When V_O–N complex near the a-HfO2/a-In3GaZn2O8 interface (0.5 Å into the amorphous In3GaZn2O8 from interface 2) is calculated with HISS (remark: one site in one model; includes a wider rearrangement of the stack; the same calculation in HSE06 missed its lab check), the (+3/+2) charge transition level above the a-In3GaZn2O8 VBM is 1.47 eV and the (+2/+1) charge transition level above the a-In3GaZn2O8 VBM is 1.70 eV. We ran HISS on oxygen vacancy near the a-Al2O3/a-In3GaZn2O8 interface (4.2 Å into the amorphous Al2O3 from interface 2, at a site bonded to 3 Al) (remark: one site in one model; one charge is only metastable; the same calculation in HSE06 missed its lab check) and found that its (+1/0) charge transition level above the a-In3GaZn2O8 VBM is 3.90 eV.